Calculated properties

r2SCAN (VASP, relaxed) predicts that Ga for Si in plane 3 (site 1, with 4 Si as neighbours) at a contact of amorphous Ti0.50Si0.50 on Si, sample 11 has a ΔE_seg (bulk reference) of -0.673 eV, a ΦBn shift of 0.226 eV and a dopant-induced volume change of -0.156 Å³.
r2SCAN (our DFT code) predicts that O2 on a monolayer of Rh on Ru(0001), with oxygen at 1/4 ML has an O2 dissociation activation energy Ea of 0.00 eV, an O2 dissociative chemisorption energy of -2.71 eV and a Φ before O2 adsorption of 5.45 eV.